Crystal	Space group	System	experiment	Functional	Result
Sn2S3Se	P21/m	-	-	r2SCAN+D3(BJ)	lattice constant a 8.778 Å; b lattice parameter 3.702 Å; length of lattice vector c 8.847 Å; volumetric mass density 4.773 g/cm^3; mean nearest-neighbor separation 2.580 Å; lattice angle β of the conventional cell 93.20 deg
NbMoAl₁₀	P312	-	-	GGA-PBE	lattice constant a 4.953 Å; length of lattice vector c 8.980 Å
BaPt₂S₃	P4₁2₁2	substitutional Ca on the Ba site (Ca_Ba), 1 in 4	-	GGA-PBE	lattice constant a 6.883 Å; length of lattice vector c 12.26 Å; mean dopant-site bond length (CN = 8) 3.470 Å; volumetric strain based on volume per atom -1.134 %
cubic diamond (C)	-	-	a = 3.567 Å (diamond, natural diamond), density 3.516 g/cm³ (diamond, 293 K, X-ray)	GGA-PBEsol	lattice constant a 3.551 Å; volumetric mass density 3.563 g/cm^3; mean nearest-neighbor separation 1.538 Å; average distance between C and its 4 nearest neighbours 1.538 Å
alpha-ThSi2-type LaSi₂	I4₁/amd	-	a = 4.28 Å (ThSi2 type), density 5 g/cm³ (tetragonal, ThSi2 type)	GGA-PBEsol	lattice constant a 4.279 Å; length of lattice vector c 13.78 Å; volumetric mass density 5.135 g/cm^3; mean nearest-neighbor separation 2.604 Å; minimum interatomic distance 2.345 Å
Tl2Ga2Se3Te	R3m	Sb substituting for Se (site 3 of 3), 8.33% Sb	-	r2SCAN+D3(BJ)	lattice constant a 4.007 Å; length of lattice vector c 49.48 Å; mean dopant-site bond length (CN = 3) 2.616 Å; volumetric strain based on volume per atom 0.023 %
Hf2ZrS4Te2	C2/m	-	-	r2SCAN+D3(BJ)	lattice constant a 6.487 Å; b lattice parameter 11.26 Å; length of lattice vector c 6.502 Å; volumetric mass density 5.849 g/cm^3; mean nearest-neighbor separation 2.611 Å; lattice angle β of the conventional cell 96.01 deg
PdAl	P2₁3	-	a = 4.867 Å (FeSi type (B20), high-temperature phase); PdAl (rhombohedral, R-3): density 7.75 g/cm³ (298 K, X-ray density, X-ray diffraction)	GGA-PBE	lattice constant a 4.905 Å; volumetric mass density 7.510 g/cm^3; mean nearest-neighbor separation 2.576 Å; minimum interatomic distance 2.576 Å
delta′-Ti₂N	-	-	a = 4.144, c = 8.787 Å (δ')	GGA-PBE	lattice constant a 4.147 Å; length of lattice vector c 8.869 Å
MoNbS₂Se₂	P3m1	-	-	PBE+D3(BJ)	lattice constant a 3.286 Å; length of lattice vector c 12.26 Å
CdHg₂S₃	P3m1	substitutional In on the Cd site (In_Cd), 1 in 4	-	GGA-PBE	lattice constant a 4.249 Å; length of lattice vector c 10.40 Å; mean dopant-site bond length (CN = 4) 2.547 Å; volumetric strain based on volume per atom 1.355 %
PbSnPCl	R3m	substitutional S on the P site (S_P), 1 in 7	-	GGA-PBEsol	lattice constant a 4.120 Å; length of lattice vector c 21.45 Å; mean dopant-site bond length (CN = 6) 2.910 Å; volumetric strain based on volume per atom 0.529 %